## Ga5InAs6 (P3m1)
HSE06 results
volume: 23.8 Å³ per atom